Within rev-vdW-DF2//r²SCAN+rVV10, tricarbonyl(trimethylenemethane)ruthenium adsorbed on a full inhibitor layer of pentanenitrile (bound by BuCN → C5H8N* + ½ H2; 2.8 per nm²), less one molecule per cell, on pristine (100) surface of TiN (1.78 nm² surface unit cell) (remark: not checked against measurements) is found to have an energy of molecular adsorption, with negative values meaning bound of -0.92 eV. Within ωB97M-V//r²SCAN+rVV10, MoF6 adsorbed on ZnO(0001) (wurtzite, hydroxylated, bridging OH 5.6/nm²) (1.08 nm² surface unit cell) (remark: not checked against measurements; includes a rearrangement of the surface; the polar slab has an unscreened field) is found to have an energy of molecular adsorption, with negative values meaning bound of -3.38 eV. MoO2Cl2 adsorbed on a full inhibitor layer of (dimethylamino)trimethylsilane (bound by SiMe3(NMe2) + H* → SiC3H9* + C2H7N; 3.1 per nm²), less one molecule per cell, on hydroxylated monoclinic HfO2(-111), with 2.3 terminal OH and 2.3 bridging OH per nm² (1.31 nm² cell) was studied in r²SCAN+rVV10 (remark: not checked against measurements; the reference layer relaxed to a lower form), where its energy of molecular adsorption, with negative values meaning bound equals -2.10 eV. Si2Cl6 adsorbed on a full inhibitor layer of butanethiol (bound by BuSH → C4H9S* + ½ H2; 6.1 per nm²), less one molecule per cell, on bare tungsten(110) (1.48 nm² surface unit cell) was studied in optB88-vdW//r²SCAN+rVV10 (remark: not checked against measurements; the reference layer relaxed to a lower form), where its energy of molecular adsorption, with negative values meaning bound equals -0.74 eV. Tetrakis(dimethylamido)hafnium adsorbed on a full inhibitor layer of butanoic acid (bound by nPrCOOH → C4H7O2* + ½ H2; 6.1 per nm²), less one molecule per cell, on bare copper(111) (1.48 nm² surface unit cell) was studied in rev-vdW-DF2//r²SCAN+rVV10 (remark: not checked against measurements), where its energy of molecular adsorption, with negative values meaning bound equals -0.51 eV. Bis(cyclopentadienyl)cobalt adsorbed on bare molybdenum(110) (1.12 nm² surface unit cell) was studied in RPBE//r²SCAN+rVV10 (remark: not checked against measurements; crowded by its periodic images; the adsorbed molecule has a nearly broken bond), where its energy of molecular adsorption, with negative values meaning bound equals -1.67 eV. Bis(ethylcyclopentadienyl)ruthenium adsorbed on a full inhibitor layer of bis(dimethylamino)dimethylsilane (bound by SiMe2(NMe2)2 → SiC6H17N2* + ½ H2; 0.7 per nm²) on bare cobalt(0001) (1.47 nm² surface unit cell) was studied in optB88-vdW//r²SCAN+rVV10 (remark: not checked against measurements), where its energy of molecular adsorption, with negative values meaning bound equals -1.19 eV. Within r²SCAN+rVV10, tris(dimethylamino)silane adsorbed on a full inhibitor layer of (dimethylamino)trimethylsilane (bound by SiMe3(NMe2) + H* → SiC3H9* + C2H7N; 0.7 per nm²) on amorphous SiO2 with a methylated surface, used as a model of SiOCH, having 2.8 Si-CH3 and 1.4 OH per square nanometer (1.45 nm² surface unit cell) (remark: not checked against measurements; one patch of a glass that a learned potential made; the slab may have a lower form) is found to have an energy of molecular adsorption, with negative values meaning bound of -0.74 eV. Within r²SCAN+rVV10, bis(cyclopentadienyl)dimethylhafnium adsorbed on a full inhibitor layer of (dimethylamino)trimethylsilane (bound by SiMe3(NMe2) → SiC5H14N* + ½ H2; 1.9 per nm²), less one molecule per cell, on bare ruthenium(0001) (1.57 nm² surface unit cell) (remark: not checked against measurements; the inhibitors move aside, over an unknown barrier) is found to have an energy of molecular adsorption, with negative values meaning bound of -1.62 eV. MoO2Cl2 adsorbed on a full inhibitor layer of pinacolborane (bound by HBpin + H* → BC6H12O2* + H2; 2.7 per nm²), less one molecule per cell, on amorphous Al2O3 with 7.2 OH per nm² (1.11 nm² cell) was studied in ωB97M-V//r²SCAN+rVV10 (remark: not checked against measurements; includes a rearrangement of the surface; one patch of a glass that a learned potential made; the slab has a lower form), where its energy of molecular adsorption, with negative values meaning bound equals -1.58 eV. Within r²SCAN+rVV10, bis(ethylcyclopentadienyl)ruthenium adsorbed on a-Si3N4 (F: 4.3 nm⁻², NH: 4.3 nm⁻²) (1.16 nm² surface unit cell) (remark: not checked against measurements; crowded by its periodic images; one patch of a glass that a learned potential made; the slab has a lower form) is found to have an energy of molecular adsorption, with negative values meaning bound of -0.87 eV. Within r²SCAN+rVV10, bis(tert-butylimido)bis(dimethylamido)molybdenum adsorbed on bare cubic-phase TaN(100) with a distortion (1.54 nm² surface unit cell) (remark: not checked against measurements; a structure isn't fully relaxed; the adsorbed molecule has a nearly broken bond; the ideal slab's distortion is peculiar to this cell) is found to have an energy of molecular adsorption, with negative values meaning bound of -6.69 eV.